DFT results

Formula	Symmetry	Theory	Valence spin splitting [meV]	Valence spin splitting coefficient α [eV Å]	Conduction spin splitting [meV]	Conduction spin splitting coefficient α [eV Å]
MgNb2Rh3Bi3	Cc	r2SCAN+SOC	15	0.16	0.00	0.11